- fluorine-terminated (101) surface of α-cristobalite SiO2 with 4.9 F atoms/nm², surface Si atom (bonded to F and 3 O, and to N of the adsorbate; 1.2 Å below the adsorbate-free surface's top heavy atom) beside intact adsorbed pyridine, coverage = 0.61/nm2: PBEsol ΔSCF on r2SCAN+rVV10 geometries (remark: its lab check passed, but had no case like this) binding energy E_b of the silicon 2p3/2 level with respect to the vacuum level of the surface without adsorbates (calibrated to one measured line) 109.38 eV, XPS chemical shift of Si 2p3/2 from the substrate component -0.13 eV
- As on Se's site in free-standing monolayer 2H-MoSe2: DFT-HSE06 (remark: such values missed their lab check) (0/−1) acceptor level above the valence band 0.54 eV, (0/−1) acceptor level below the conduction band 1.44 eV, ε(0/-1) vs. vacuum -5.19 eV
- amorphous In-Ga-Zn oxide (In:Ga:Zn = 1:1:4), In atom (with a share of the trapped electrons; neighbours O at 2.07, 2.15 and 2.42 Å; nearest metal Zn at 2.80 Å; 2.72 Å from the defect) at interstitial H (charge -1; as a hydroxyl; nearest metals Zn at 2.5 Å, Zn at 2.6 Å, In at 2.7 Å, In at 2.8 Å and Zn at 2.9 Å): DFT-r2SCAN (remark: a learned potential made the glass; it may ionize in a larger cell; metals trap two of the electrons, and in HSE06 such forms are almost never as stable as charge +1) additional s electron count in the atom's sphere compared with its defect-free value 0.22
- gas-phase reaction HfCl3(StBu) → HfCl3(SH) + Me2C=CH2: CCSD(T)//PBE0-D3(BJ) (remark: not checked against measurements) reaction enthalpy at 298 K 78.6 kJ mol⁻¹
- amorphous In-Zn oxide (In:Zn = 1:2), Zn atom (bonded to 4 O; 3.80 Å from the defect) at an O vacancy holding one H (charge +1; as H on metal; the missing O was bonded to 2 In and 2 Zn; nearest metals Zn at 1.9 Å, In at 2.1 Å, In at 2.3 Å, Zn at 2.9 Å and Zn at 3.5 Å): LAK on r2SCAN geometries (remark: such values missed their lab check; a learned potential made the glass) ⁶⁷Zn NQCC (C_Q) 19.4 MHz
- the gas-phase dissociative electron attachment e⁻ + Ir(MeCp)(CO) → Ir(MeCp)⁻ + CO: PBE0-D3(BJ)//ωB97X-D3(BJ) (remark: not checked against measurements; a ground state's spin is unsure) thermochemical onset at 0 K 2.10 eV
- CH3OH adsorbed on Si-terminated C54-TiSi2(111): rev-vdW-DF2 change in zero-point energy upon adsorption 0.05 eV, net Bader charge of the adsorbate -0.03 e, ΔΦ upon adsorption (1 adsorbate per 1.36 nm²) -0.54 eV, maximum harmonic vibrational wavenumber of the adsorbate 3586 1/cm
- V_O in a-In-Ga-Zn-O (In:Ga:Zn = 2:1:2), mean over 4 sampled sites, local environment of O: 2 In + 1 Zn: DFT-HSE06 (remark: a learned potential made the glass; not checked against measurements) lowest single-hop vacancy migration barrier, charge +2 0.53 eV
- the aqueous half-reaction [Cu(C7H3NO4)(H2O)2] + e⁻ ⇌ [Cu(C7H3NO4)(H2O)]⁻ + H2O, ligand, in any protonation state: dipicolinate: ωB97M-V/SMD//B3LYP-D4 with no outer waters and a literature proton hydration energy (remark: this method missed its lab check; the method's mean absolute error on like measurements is 0.49 V) standard reduction potential vs. SHE 0.04 V
- sapphire (Al2O3), Si(Al)–C(Al) complex, charge +2, C3 symmetry, local vibrational mode: the 2nd highest of 2, mostly of atoms other than the defect's C and Si: DFT-r2SCAN (remark: its lab check passed, but had no case like this) wave number within the harmonic approximation 1047 1/cm, harmonic frequency calculated in the 80-atom host supercell with one k-point 1042 1/cm
- amorphous phase of InGaZnO4 (3 K/ps quench), O atom (bonded to 2 In and 2 Zn at 2.03 to 2.39 Å), quenched sample no. 8, free of defects: LAK on r2SCAN geometries (remark: such values missed their lab check; a learned potential made the glass) nuclear quadrupole coupling constant C_Q of ¹⁷O 2.08 MHz
- Si0.5Ge0.5(100)-(2×1), with one H on each dimer atom, band of the rock of CH3 bonded to Si (mixed with the antisymmetric Si-C stretch of CH3 bonded to Si; the 2nd highest in wavenumber of 3 such; 2 modes per cell) at the reacting site after the step Si-H* + SiMe3(NMe2) → Si-SiMe3* + HNMe2, 1.2 nm² cell: r2SCAN+rVV10 (remark: one random arrangement of the alloy; the product may have lower forms) intensity-weighted mean harmonic frequency 746 1/cm
- gas-phase silylation reaction Al(CH3)2Cl + Si2H6 → Al(SiH3)(CH3)2 + SiH3Cl: PBE0-D3(BJ)//ωB97X-D3(BJ) (remark: not checked against measurements) ΔH‡(298 K) relative to separated reactants on the singlet surface 123.6 kJ mol⁻¹
- bare Ru(0001), reaction HfCl4 → HfCl3* + Cl* at a full inhibitor layer of isopropanol (bound by iPrOH → C3H7O* + ½ H2; 3.8 per nm²), 1.57 nm² cell, gas at 10 Pa: transition-state theory on rev-vdW-DF2//r2SCAN+rVV10 (remark: not checked against measurements; from a constrained structure, not a true saddle; the inhibitors move aside, over an unknown barrier; the top may be a constrained point on the way into the layer; with estimated vibrations) log₁₀ of the net reaction rate per surface site (s⁻¹) at 150 °C, side reactions ignored -1.8, log₁₀ of the net reaction rate per surface site (s⁻¹) at 250 °C, side reactions ignored -1.4, log₁₀ of the net reaction rate per surface site (s⁻¹) at 350 °C, side reactions ignored -2.1
- aqueous-phase [Ru(C3H2O4)2(H2O)2]−, octahedral, doublet, ligand bound by 4 carboxyl O; ligand, in any protonation state: malonate: B3LYP-D4/C-PCM with no outer waters shortest distance from Ru to a coordinated carboxyl O atom 2.004 Å, longest Ru–O(carboxyl) bond length 2.024 Å, length of the Ru–O(aqua) bond 2.120 Å
- bcc Mo(110) with one adsorbed Ru atom per cell, 112 Å² surface cell: r2SCAN + Boltzmann transport (remark: this method missed its lab check) non-specularity 1 − p of electron scattering (0 if specular) 0.405, excess resistivity × film thickness per surface, thick-film limit, mean over current directions 4.27 μΩ cm nm, (ρ − ρ_bulk)·d per surface of a thick film, current parallel to [001] 5.05 μΩ cm nm, (ρ − ρ_bulk)·d per surface of a thick film, current parallel to [1-10] 3.49 μΩ cm nm, σ_diff per defect 33.6 Å², increase in ρt over the clean surface, normalized to 1 defect per nm² 3.54 μΩ cm nm